Calculated properties

MgZn<sub>3</sub> [P6<sub>3</sub>/mmc] was studied in r2SCAN, where its imaginary dielectric function ε<sub>2</sub> (interband only) at 0.5 eV equals 29, its imaginary dielectric function ε<sub>2</sub> (interband only) at 0.75 eV equals 19, its imaginary dielectric function ε<sub>2</sub> (interband only) at 1 eV equals 18, its imaginary dielectric function ε<sub>2</sub> (interband only) at 1.25 eV equals 23, its imaginary dielectric function ε<sub>2</sub> (interband only) at 1.5 eV equals 53 and its imaginary dielectric function ε<sub>2</sub> (interband only) at 2 eV equals 40.

Sc2TaIr5B2 [P4/mbm] was studied in r2SCAN, where its imaginary dielectric function ε<sub>2</sub> (interband only) at 3 eV equals 22 and its imaginary dielectric function ε<sub>2</sub> (interband only) at 5 eV equals 13.